Computed values

[HISS] indium vacancy after addition of 2 H in the near-interface region of Al2O3 (amorphous) on In2O3(001) (bixbyite), site in bixbyite In2O3, depth 3.7 Å, origin at interface 1 (remark: one site in one model; the same calculation in HSE06 missed its lab check): thermodynamic charge transition level ε(+2/0) above the valence-band maximum of bixbyite In2O3 = 1.41 eV, thermodynamic charge transition level ε(+2/-1) above the valence-band maximum of bixbyite In2O3 = 1.47 eV, thermodynamic charge transition level ε(0/-1) above the valence-band maximum of bixbyite In2O3 = 1.58 eV